When the point defect Y(La) in rhombohedral Ni3RuLa2 in R-3m (on 1 of 8 sublattice sites) is calculated with DFT (PBEsol), the substitution energy is -0.16 eV.
When Si substituting for Ga (site 3 of 3) in Ga7AlAs8 in R3 (1 in 14) is calculated with AM05, the calculated gap between filled and empty levels is 0.000 eV.
We ran HSE06 hybrid DFT on monoclinic Sr2Ba4O5N in C2 (near configuration) (remark: doubtful: it includes the strain energy of another functional's geometry) and found that its interaction energy of the pair (negative for attraction) is 0.340 eV.
We ran DFT (PBEsol) on a neutral S vacancy (next to 2 Ag and 3 Cr) in Ag2Cr3TaS8 in P2/m (28-atom cell) (remark: not the ground state) and found that its net spin moment of the cell is 18 μB and its largest spin moment on one atom is 2.714 μB.
We ran HSE06 hybrid DFT on a rhombohedral NiCoFe2(11-20) slab in R3m (t_film = 6.2 Å) (remark: doubtful: the cells may differ in a second way, such as a distortion that only some of them made, so their differences needn't come from the stated change) and found that its work function is 3.72 eV.
When a rhombohedral La2CaP(11-20) slab in R-3m (t_film = 4.0 Å) is calculated with DFT (PBEsol), the surface energy is 0.85 J/m².
We ran DFT (PBEsol) on the neutral point defect Y(Fe) (site 1 of 2) in orthorhombic Ga6Fe6Y in Immm (26-atom host supercell) and found that its mean outward shift of the defect site's first shell of neighbours is 0.149 Å and its largest shift of a host atom is 0.350 Å.
When the point defect Pb(V) in tetragonal VN (vanadium(III) nitride) in I41md (on 1 of 18 sublattice sites) is calculated with PBEsol+DMFT, the largest lasting moment of a d shell in the paramagnet is 0.295 μB and the largest instantaneous moment of a d shell is 1.711 μB.
When orthorhombic ordered Mg0.125Cd0.875Te in Fmm2 is calculated with r2SCAN meta-GGA, the lattice constant a is 9.258 Å, the lattice constant b is 18.51 Å and the lattice constant c is 13.09 Å.
When monoclinic Ni4Pt3Co2 in C2/m is calculated with DFT (PBEsol), the density of states within about 0.2 eV of the Fermi level is 1.054 states/eV per atom, the spin polarisation near the Fermi level is -61.32 %, the shear modulus (Hill average) is 107.4 GPa, the Young's modulus (Hill average) is 281.2 GPa, the largest spin moment on one atom is 1.867 μB and the Poisson's ratio (Hill average) is 0.309.
We ran SCAN+rVV10 on the (101) surface of RbCaF3 in P4/mbm (14.5 Å film) and found that its ionization potential is 7.83 eV.
We ran DFT (PBEsol) on monoclinic ordered Cd0.2Hg0.2Zn0.6Te in Cm and found that its transverse speed of sound in a polycrystal is 1.757 km/s and its elastic Debye temperature is 187.8 K.